First-principles data

r2SCAN+rVV10 gives the reaction Si-Si + H2O → Si-OH + H-Si of one molecule with one Si-Si bond in amorphous SiO_x network with stoichiometry x = 1.5 (represented by Si₄₄O₆₆) (at one 2.31 Å bond picked as typical, with the attacked Si bonded to 1 O and 3 Si, and the leaving Si to 3 O and 1 Si at angles of 105°, 111° and 116° to the bond, with the molecule beside it, before it reacts) (remark: the glass is a bond-switching model) a net atomic charge on the attacked Si (Bader) of 1.07 e, a Bader charge on the leaving Si atom of 2.31 e, a net Bader charge on the reacting molecule's O of -1.26 e and a Bader charge on the transferred H atom of 0.63 e. r2SCAN+rVV10 predicts that the reaction Si-CH3 + NH3 → Si-NH2 + CH4 of one molecule with one Si-CH3 bond in hydrogenated a-SiC containing 42 atom % H (Si₄₀C₄₄H₆₀ supercell) (at one 1.86 Å bond picked for a low product, with the attacked Si bonded to 4 C, and the leaving C to 3 H and 1 Si at angles of 107°, 113° and 114° to the bond, before the molecule comes) (remark: the glass is a bond-switching model) has a net atomic charge on the attacked Si (Bader) of 2.75 e and a Bader charge on the leaving C atom of -0.76 e. r2SCAN+rVV10 gives the reaction Si-N + H2 → Si-H + H-N of one molecule with one Si-N bond in Si₂N₂O in the amorphous state (at one 1.75 Å bond picked as typical, with the attacked Si bonded to 1 O and 3 N, and the leaving N to 3 Si at angles of 119° and 132° to the bond, before the molecule comes) (remark: a learned potential made the glass) a net atomic charge on the attacked Si (Bader) of 3.13 e and a Bader charge on the leaving N atom of -2.33 e. r2SCAN+rVV10 gives the reaction Si-O + H2O → Si-OH + H-O of one molecule with one Si-O bond in phosphosilicate glass with one P to eight Si (modelled as Si32P4O74) (at one 1.65 Å bond picked for a low product, with the attacked Si bonded to 4 O, and the leaving O to 1 P and 1 Si at an angle of 130° to the bond, with the molecule beside it, before it reacts) (remark: the glass is a bond-switching model) a net atomic charge on the attacked Si (Bader) of 3.27 e, a Bader charge on the leaving O atom of -1.58 e, a net Bader charge on the reacting molecule's O of -1.29 e and a Bader charge on the transferred H atom of 0.62 e. r2SCAN+rVV10 gives the reaction Si-C + HBr → Si-Br + H-C of one molecule with one Si-C bond in amorphous SiBCN with 8% H (modelled as Si28B24N54C8H10) (at one 1.93 Å bond picked for a low transition state, with the attacked Si bonded to 3 N and 1 C, and the leaving C to 2 B and 2 Si at angles of 95°, 112° and 129° to the bond, in the product) (remark: the glass is a bond-switching model) a net atomic charge on the attacked Si (Bader) of 2.94 e, a Bader charge on the leaving C atom of -1.92 e, a net Bader charge on the reacting molecule's Br of -0.69 e and a Bader charge on the transferred H atom of -0.04 e. r2SCAN+rVV10 predicts that the reaction Si-N + NH3 → Si-NH2 + H-N of one molecule with one Si-N bond in Hf₂Si₂O₅N₂ in the amorphous state (at one 1.78 Å bond picked for a low transition state, with the attacked Si bonded to 2 O and 2 N, and the leaving N to 1 Si and 3 Hf at angles of 98°, 112° and 136° to the bond, with the molecule beside it, before it reacts) (remark: a learned potential made the glass; other bonds change too) has a net atomic charge on the attacked Si (Bader) of 3.15 e, a Bader charge on the leaving N atom of -1.99 e, a net Bader charge on the reacting molecule's N of -1.24 e and a Bader charge on the transferred H atom of 0.44 e. r2SCAN+rVV10 predicts that the reaction Si-Si + H2 → Si-H + H-Si of one molecule with one Si-Si bond in a-Si:H with 10 at.% H (H₁₂Si₁₀₈ model) (at one 2.34 Å bond picked for a low transition state, with the attacked Si bonded to 4 Si, and the leaving Si to 4 Si at angles of 93°, 104° and 139° to the bond, with the molecule beside it, before it reacts) (remark: a learned potential made the glass) has a net atomic charge on the attacked Si (Bader) of -0.02 e, a Bader charge on the leaving Si atom of 0.07 e, a Bader charge of the molecule's attacking hydrogen of -0.06 e and a Bader charge on the transferred H atom of -0.02 e. r2SCAN+rVV10 predicts that the reaction Si-N + NH3 → Si-NH2 + H-N of one molecule with one Si-N bond in H-containing amorphous SiOCN (11 at.% H, simulated as Si₄₀O₄₀N₁₈C₁₀H₁₄) (at one 1.77 Å bond picked as typical, with the attacked Si bonded to 1 O, 2 N and 1 C, and the leaving N to 3 Si at angles of 107° and 122° to the bond, at the transition state) (remark: the glass is a bond-switching model; leaves out any barrier to the bond's final parting) has a net atomic charge on the attacked Si (Bader) of 3.02 e, a Bader charge on the leaving N atom of -2.15 e, a net Bader charge on the reacting molecule's N of -1.49 e and a Bader charge on the transferred H atom of 0.51 e. r2SCAN+rVV10 gives the reaction Si-O + H2 → Si-H + H-O of one molecule with one Si-O bond in methylated silica glass (SiCOH) with equal numbers of methyl groups and Si atoms (simulation cell Si₂₂C₂₂O₃₃H₆₆) (in the TS for cleavage of one 1.63 Å bond selected for a low saddle-point energy, between the attacked Si (bonded to 3 O, 1 C) and the leaving O (bonded to 2 Si, bond angle 132°)) (remark: the glass is a bond-switching model) a net atomic charge on the attacked Si (Bader) of 3.08 e, a Bader charge on the leaving O atom of -1.55 e, a Bader charge of the molecule's attacking hydrogen of -0.62 e and a Bader charge on the transferred H atom of 0.59 e. r2SCAN+rVV10 gives the reaction Si-H + H2 → Si-H + H2 of one molecule with one Si-H bond in amorphous Si₃₆N₂₂C₂₈H₅₄ (SiCN:H, [H] = 39 at.%) (at one 1.5 Å bond picked as typical, with the attacked Si bonded to 1 H, 1 N and 2 C, and the leaving H to 1 Si, with the molecule beside it, before it reacts) (remark: the glass is a bond-switching model) a net atomic charge on the attacked Si (Bader) of 2.83 e, a Bader charge on the leaving H atom of -0.68 e, a Bader charge of the molecule's attacking hydrogen of -0.01 e and a Bader charge on the transferred H atom of 0.00 e. r2SCAN+rVV10 predicts that the reaction Si-O + NH3 → Si-NH2 + H-O of one molecule with one Si-O bond in amorphous Si4O5N2 (at one 1.61 Å bond picked as typical, with the attacked Si bonded to 3 O and 1 N, and the leaving O to 2 Si at an angle of 131° to the bond, with the molecule beside it, before it reacts) (remark: a learned potential made the glass) has a net atomic charge on the attacked Si (Bader) of 3.23 e, a Bader charge on the leaving O atom of -1.63 e, a net Bader charge on the reacting molecule's N of -1.45 e and a Bader charge on the transferred H atom of 0.52 e. r2SCAN+rVV10 predicts that the reaction Si-H + H2O → Si-OH + H2 of one molecule with one Si-H bond in Si₄₄N₆₂H₂₆ supercell representing amorphous SiN:H with 20 at% H (at one 1.48 Å bond picked for a low transition state, with the attacked Si bonded to 1 H and 3 N, and the leaving H to 1 Si, at the transition state) (remark: the glass is a bond-switching model; other bonds change too) has a net atomic charge on the attacked Si (Bader) of 3.04 e, a Bader charge on the leaving H atom of -0.41 e, a net Bader charge on the reacting molecule's O of -1.39 e and a Bader charge on the transferred H atom of 0.32 e. r2SCAN+rVV10 predicts that the reaction Si-O + HF → Si-F + H-O of one molecule with one Si-O bond in SiCO glass without hydrogen (carbon content 9 at.%, represented by Si₄₂C₁₀O₆₄) (encounter complex before reaction at one bond chosen for a low-lying saddle point, originally 1.7 Å long, with target Si attached to 3 O and 1 C and departing O to 2 Si at 125° relative to the bond) (remark: the glass is a bond-switching model) has a net atomic charge on the attacked Si (Bader) of 3.09 e, a Bader charge on the leaving O atom of -1.61 e, a net Bader charge on the reacting molecule's F of -0.79 e and a Bader charge on the transferred H atom of 0.77 e. r2SCAN+rVV10 gives the reaction Si-CH3 + H2O → Si-OH + CH4 of one molecule with one Si-CH3 bond in organosilica glass (SiCOH) with Si:CH3 = 3:1 (model composition Si₃₀C₁₀O₅₅H₃₀) (at one 1.83 Å bond picked for a low transition state, with the attacked Si bonded to 3 O and 1 C, and the leaving C to 3 H and 1 Si at angles of 110°, 111° and 112° to the bond, before the molecule comes) (remark: the glass is a bond-switching model) a net atomic charge on the attacked Si (Bader) of 3.15 e and a Bader charge on the leaving C atom of -0.73 e. r2SCAN+rVV10 predicts that the reaction Si-C + H2 → Si-H + H-C of one molecule with one Si-C bond in Si₃₂C₁₆O₄₈H₃₂ model of organosilicate glass (SiCOH) in which one bridge in four is CH₂ (pre-reactive complex, one typical scissile bond (1.88 Å), attack at Si bearing 2 O and 2 C, leaving-group C attached to 2 H and 2 Si at 107°, 108° and 118° to the scissile bond) (remark: the glass is a bond-switching model) has a net atomic charge on the attacked Si (Bader) of 3.03 e, a Bader charge on the leaving C atom of -1.45 e, a Bader charge of the molecule's attacking hydrogen of 0.01 e and a Bader charge on the transferred H atom of -0.01 e. r2SCAN+rVV10 gives the reaction Si-CH3 + H2 → Si-H + CH4 of one molecule with one Si-CH3 bond in porous methylated silica glass (SiCOH) containing two CH3 groups per three Si (modeled by Si₂₇C₁₈O₄₅H₅₄) (pre-reactive complex, one typical scissile bond (1.84 Å), attack at Si bearing 3 O and 1 C, leaving-group C attached to 3 H and 1 Si at 111°, 111° and 112° to the scissile bond) (remark: the glass is a bond-switching model) a net atomic charge on the attacked Si (Bader) of 3.17 e, a Bader charge on the leaving C atom of -0.72 e, a Bader charge of the molecule's attacking hydrogen of 0.00 e and a Bader charge on the transferred H atom of 0.00 e.